First-principles data

Formula, Symmetry, Theory, Result
Hf3B2Te, #194, "r2SCAN, harmonic", "lowest optical phonon at Γ (negative if imaginary) by r2SCAN 49 cm⁻¹; highest phonon at Γ without the LO shift by r2SCAN 569 cm⁻¹; lowest phonon among the waves that double the cell (negative if imaginary) by r2SCAN 28 cm⁻¹; most imaginary phonon (negative, or 0 if there is none) by r2SCAN 0 cm⁻¹; top of the phonon spectrum by r2SCAN 600 cm⁻¹; mean phonon frequency by r2SCAN 260 cm⁻¹"
LaPt3Au2, #160, LDA, shear modulus 67 GPa; Young's modulus 179 GPa
Pa2SnO6, #2, r2SCAN+rVV10, shear modulus 51 GPa; Young's modulus 133 GPa
tantalum disulfide (TaS2), #51, r2SCAN+rVV10, theoretical band gap 0.00 eV